Computed values

Ce-doped monoclinic Hf0.5Zr0.5O2 (P21/c) with 6.25% of cation sites substituted, clamped to the polar phase's (001) plane at 0% biaxial strain, in its own lowest orientation, one quasi-random Hf15Zr15Ce2O64 cell
functional: HSE06 on r2SCAN+rVV10 geometries
remark: not checked against measurements
total energy relative to the ferroelectric orthorhombic (Pca2_1) film: -42.3 meV per formula unit

antipolar Pbca phase of Hf0.5Zr0.5O2, clamped to the polar phase's (111) plane at -2% biaxial strain, in its own lowest orientation, one quasi-random Hf16Zr16O64 cell
functional: r2SCAN meta-GGA
remark: not checked against measurements
total energy relative to the ferroelectric orthorhombic (Pca2_1) film: -19.7 meV per formula unit

monoclinic (P21/c) HfO2, clamped to the polar phase's (011) plane at -1% biaxial strain, in its own lowest orientation
functional: DFT-LDA
remark: not checked against measurements
total energy relative to the ferroelectric orthorhombic (Pca2_1) film: 17.6 meV per formula unit

antipolar o-Hf0.5Zr0.5O2 (Pbca) with Ti substituted at 6.25% of the cation sites, clamped to the polar phase's (111) plane at -3% biaxial strain, in its own lowest orientation, one quasi-random Hf15Zr15Ti2O64 cell
functional: r2SCAN+rVV10
remark: not checked against measurements
total energy relative to the ferroelectric orthorhombic (Pca2_1) film: -27.8 meV per formula unit